First-principles data

| compound | case | theory | remark | result |
|---|---|---|---|---|
| disordered RuO$_2$ adlayer on Ru(0001) with surface OH coverage of 3.8 per nm² (model of native RuOx on Ru) | reaction C6H6N* + H2O → aniline + OH* at a full inhibitor layer of aniline (bound by aniline + OH* → C6H6N* + H2O; 3.8 per nm²), 1.57 nm² cell, gas at 10 Pa | transition-state theory on optB88-vdW//r²SCAN+rVV10 | r2SCAN+rVV10 missed its lab check on layers' densities and losses; a higher saddle may lie on the way; an upper limit; its electronic state is in doubt; one patch of a glass that a learned potential made | log10 of the net turnover frequency in s⁻¹ at 150 °C, neglecting competing reactions -5.5; log10 of the net turnover frequency in s⁻¹ at 250 °C, neglecting competing reactions -3.2; log10 of the net turnover frequency in s⁻¹ at 350 °C, neglecting competing reactions -2.0; log10 of the net turnover frequency in s⁻¹ at 450 °C, neglecting competing reactions -1.5 |
| amorphous TiO2 with 4.1 OH per nm², carrying the product of O-H* + MoO2Br2 → O-MoO2Br* + HBr | H2 adsorbed, 1.46 nm² cell, gas at 10 Pa | transition-state theory on r²SCAN+rVV10 | not checked against measurements; one patch of a glass that a learned potential made; the precursor's own reaction is doubtful | log₁₀ of the equilibrium fractional surface coverage of the undissociated molecule at 250 °C, reactions excluded -7.3 |
| bare C54-TiSi2(001) | reaction Hf(NMe2)4 → C8H23HfN4* + H* (by C-H scission; Hf(NMe2)4 = tetrakis(dimethylamido)hafnium) at a full inhibitor layer of aniline (bound by aniline → C6H6N* + H*; 4.5 per nm²), 1.57 nm² cell, gas at 10 Pa | transition-state theory on rev-vdW-DF2//r²SCAN+rVV10 | not checked against measurements; a higher saddle may lie on the way; the inhibitors move aside, over an unknown barrier; the slab has a lower form; with estimated vibrations | log10 of the first-order rate constant for reaction of the adsorbed species, in s⁻¹, at 250 °C -18.1; log10 of the reverse rate constant in s⁻¹ at 250 °C 3.6; decadic logarithm of the reaction probability per incident molecule at 250 °C -33.1 |
| bare Cu(111) | RuO4 adsorbed on a full inhibitor layer of thiophene (bound by thiophene → C4H3S* + ½ H2; 4.7 per nm²), 1.48 nm² cell, gas at 10 Pa | transition-state theory on rev-vdW-DF2//r²SCAN+rVV10 | not checked against measurements; it binds more strongly between the inhibitors; the adsorbed precursor is ionized, so this holds only at about one per cell; with estimated vibrations | log₁₀ of the equilibrium fractional surface coverage of the undissociated molecule at 250 °C, reactions excluded -4.2 |
| amorphous HfO$_2$ with 6.7 OH/nm² | reaction O-H* + SiMe2(nOct)(NMe2) → O-SiMe2(nOct)* + HNMe2 (SiMe2(nOct)(NMe2) = (dimethylamino)dimethyl(octyl)silane), 2.39 nm² cell | r²SCAN+rVV10 | not checked against measurements; one patch of a glass that a learned potential made | reaction energy before product desorption, relative to the separated reactants -1.91 eV; reaction energy from the separated reactants to the separated products -1.24 eV; ΔE$_{des}$ (gaseous product) 0.67 eV |
| bare W(110) | tetrakis(ethylmethylamido)hafnium adsorbed on a full inhibitor layer of butanethiol (bound by BuSH → C4H9S* + ½ H2; 6.1 per nm²), 1.48 nm² cell, gas at 10 Pa | transition-state theory on rev-vdW-DF2//r²SCAN+rVV10 | not checked against measurements; with estimated vibrations | log₁₀ of the equilibrium fractional surface coverage of the undissociated molecule at 250 °C, reactions excluded -12.6 |
| clean molybdenum (110) surface | reaction MoCl5 → MoCl4* + Cl* at a full inhibitor layer of octylphosphonic acid (bound by OctPO3H2 → PC8H18O3* + ½ H2; 5.9 per nm²), 1.54 nm² cell, gas at 10 Pa | transition-state theory on r²SCAN+rVV10 | not checked against measurements; from a constrained structure, not a true saddle; the adsorbed precursor is ionized, so this holds only at about one per cell; with estimated vibrations | base-10 logarithm of the Arrhenius A factor for reaction from the adsorbed precursor state in s⁻¹ at 400 °C 12.0; log10 of the first-order rate constant for reaction of the adsorbed species, in s⁻¹, at 400 °C -48.2 |
| amorphous Al2O3 with 7.2 OH per nm², carrying the product of Mo(MeCp)(CO)2(NO) → Mo(MeCp)(CO)(NO)* + CO | H2 adsorbed, 1.11 nm² cell | r²SCAN+rVV10 | one patch of a glass that a learned potential made; the slab has a lower form | d$_{min}$(H_molecule–Al_surface) 3.09 Å; sum of the Bader net atomic charges over the adsorbed molecule 0.00 e |